Calculated properties

| compound | space group | case | theory | remark | result |
|---|---|---|---|---|---|
| Rh₂Sb | Fm3̄m | - | HSE | - | electronic density of states near the Fermi level (within about 0.2 eV) 0.325 states/eV per atom; average band velocity magnitude at E_F 9.138 10⁵ m/s |
| Zn₂YGe | P4/mmm | +2.4% (001) biaxial strain, out-of-plane dimension fixed | MN12-SX | - | electronic density of states near the Fermi level (within about 0.2 eV) 0.275 states/eV per atom; average band velocity magnitude at E_F 10.28 10⁵ m/s |
| Mg₂TeH₂ | I4/mmm | - | r2SCAN-L | - | electronic density of states near the Fermi level (within about 0.2 eV) 0.123 states/eV per atom |
| NiPtCu₂ | Pmmm | - | GGA-PBEsol | doubtful: the average over energy may be far from the value at the Fermi level itself, and can even change the other way | electronic density of states near the Fermi level (within about 0.2 eV) 1.320 states/eV per atom |
| InPdNi₂ | P4/mmm | - | HSE | doubtful: it relaxed to a cell whose proportions differ from the given one's by over 8% | electronic density of states near the Fermi level (within about 0.2 eV) 0.382 states/eV per atom; degree of spin polarisation around E_F -20.46 %; highest spin moment of any atom 0.862 Bohr magnetons |
| Mg2Zr2Zn | I4/mmm | - | N12 | - | electronic density of states near the Fermi level (within about 0.2 eV) 0.665 states/eV per atom |
| LaPdSi | I41md | - | WC | - | electronic density of states near the Fermi level (within about 0.2 eV) 0.618 states/eV per atom |
| Mo₂WNbTa₂ | Cmmm | - | r2SCAN+SOC | - | electronic density of states near the Fermi level (within about 0.2 eV) 0.651 states/eV per atom |
| SnSTe | P63mc | +2% uniaxial strain along [1-100], other dimensions held | HSE03+SOC | - | electronic density of states near the Fermi level (within about 0.2 eV) 0.143 states/eV per atom |
| Hf2ZnN | P63/mmc | - | AM05 | - | electronic density of states near the Fermi level (within about 0.2 eV) 0.390 states/eV per atom |
| CuNiCaSi₂ | I4̄m2 | - | HSE | - | electronic density of states near the Fermi level (within about 0.2 eV) 0.366 states/eV per atom; Hill-averaged shear modulus G_H 53.49 GPa; Young's modulus (Voigt–Reuss–Hill average) 137.1 GPa; elastic tensor component C11 184.2 GPa; elastic tensor component C12 40.37 GPa; elastic tensor component C13 80.70 GPa |
| AlHfSe | P4/nmm | - | GGA-PBEsol | - | electronic density of states near the Fermi level (within about 0.2 eV) 0.416 states/eV per atom; elastic tensor component C11 141.5 GPa; elastic tensor component C12 144.3 GPa; elastic tensor component C13 59.77 GPa; elastic tensor component C33 207.9 GPa; elastic tensor component C44 67.02 GPa |
| Al₄CuRu | P3m1 | - | WC | - | electronic density of states near the Fermi level (within about 0.2 eV) 0.552 states/eV per atom |
| Pd₂HfSr | P4/mmm | - | OFR2 | - | electronic density of states near the Fermi level (within about 0.2 eV) 0.593 states/eV per atom; average band velocity magnitude at E_F 4.594 10⁵ m/s |
| Sc₂CuO | R3m | - | r2SCAN+rVV10 | - | electronic density of states near the Fermi level (within about 0.2 eV) 0.667 states/eV per atom; average band velocity magnitude at E_F 2.343 10⁵ m/s |
| SrRu2GeAs | I4mm | +2% biaxial strain in the (001) plane | r²SCAN | - | electronic density of states near the Fermi level (within about 0.2 eV) 0.466 states/eV per atom; elastic strain energy 10.73 meV atom⁻¹; ⟨σ_∥⟩ (tension positive) 4.489 GPa |
| PtIrNiCr | Pmmm | - | HISS | - | electronic density of states near the Fermi level (within about 0.2 eV) 0.490 states/eV per atom; degree of spin polarisation around E_F 1.43 %; highest spin moment of any atom 3.435 Bohr magnetons |
| NiAs-type SnCu | P63/mmc | +2.4% biaxial strain in the (10-10) plane, other dimensions held | LDA | - | electronic density of states near the Fermi level (within about 0.2 eV) 0.346 states/eV per atom; average band velocity magnitude at E_F 11.40 10⁵ m/s |
| Zn₄ScLa | P6/mmm | - | LDA | - | electronic density of states near the Fermi level (within about 0.2 eV) 0.994 states/eV per atom |
| L12 Pt3Ni | Pm-3m | +6.75% shear strain between [110] and [001] | HSE | - | electronic density of states near the Fermi level (within about 0.2 eV) 0.575 states/eV per atom; degree of spin polarisation around E_F -0.71 %; highest spin moment of any atom 1.492 Bohr magnetons; shear stress τ 7.190 GPa |
| MoSi2-type PdTi₂ | - | - | GGA-PBEsol | - | electronic density of states near the Fermi level (within about 0.2 eV) 0.620 states/eV per atom; average band velocity magnitude at E_F 4.230 10⁵ m/s; Drude ħω_p (rms average over x, y and z) 4.522 eV; basal-plane Drude plasma energy ħω_p 4.756 eV; bare c-axis plasma frequency ω_p,c 4.013 eV; ⟨ρλ⟩ (orientational average) 11.18 10⁻¹⁶ Ω m² |
| Ta₄C₃Si | Pmm2 | lattice parameters set to Mo₄C₃Si values | r²SCAN | - | electronic density of states near the Fermi level (within about 0.2 eV) 0.604 states/eV per atom |
| NiIr5 | P-6m2 | on the lattice of NiCu5 | HSE | - | electronic density of states near the Fermi level (within about 0.2 eV) 0.770 states/eV per atom |
| Al₂GaNiAu₂Ti₃ | Amm2 | lattice parameters set to Ti₃Rh₂NiGaAl₂ values | HSE | - | electronic density of states near the Fermi level (within about 0.2 eV) 0.430 states/eV per atom |